CrRu3 [No. 221] by MACE-MPA-0 (machine-learned potential) => volume 14 Å³ per atom
AlRhF6 [No. 148] by DFT-HSE06 => volume 12 Å³ per atom
NaLi2Ag3C6 [No. 155] by DFT (LDA) => volume 16 Å³ per atom
elpasolite Cs2NaScBr6 by DFT-HSE06 => volume 35 Å³ per atom